When NiK$_{2}$H$_{4}$ in I4/mmm (in the Rb$_{2}$NiH$_{4}$ lattice) is calculated with HSE06, the theoretical E$_{g}$ is 2.89 eV.
We ran HSE06 on UNaO$_{4}$ in R$\bar{3}$m (+3.6% (0001) biaxial strain) and found that its theoretical E$_{g}$ is 0.00 eV.
We ran r2SCAN on CdAg$_{4}$Sc$_{5}$ in P4/mmm and found that its ρ is 6.280 g/cm³, its average nearest-neighbour interatomic distance is 2.960 angstrom, its length of lattice vector a is 3.416 angstrom, its lattice constant c is 17.42 angstrom and its average of the 8 shortest interatomic distances from the Cd site is 3.058 angstrom.
When Ga$_{2}$ZnPd$_{4}$Sc in P4/mmm (P4/mmm atomic arrangement with 67% mixed pairs) is calculated with r2SCAN, the density of states within about 0.4 eV of the Fermi energy is 0.394 states/eV per atom and the relative energy vs. the P4/mmm ordering with 100% heteroatomic pairs is 4.247 meV atom⁻¹.
We ran HSE06 on Co$_{3}$FeSi$_{2}$ in Cm (Cm atomic arrangement with 53% mixed pairs) and found that its density of states within about 0.4 eV of the Fermi energy is 0.211 states/eV per atom, its spin polarization near E$_{F}$ is -0.85 % and its largest atomic spin magnetic moment is 2.378 Bohr magnetons.
When PbSi$_{2}$Ge$_{3}$ in C222 is calculated with PBEsol, the ΔE$_{f}$ is 0.16 eV per atom.
When IrLa$_{4}$SeS$_{2}$ in P2/m (uniaxial strain ∥ [001]: -2.4%) is calculated with PBEsol, the density of states within about 0.2 eV of the Fermi energy is 0.718 states/eV per atom, the E$_{strain}$ is 3.685 meV atom⁻¹ and the longitudinal stress in uniaxial tension (+) or compression (−) is -1.877 GPa.
We ran rVV10 on AlSbSe4 in C2/m and found that its density of states within about 0.2 eV of the Fermi energy is 0.425 states/eV per atom.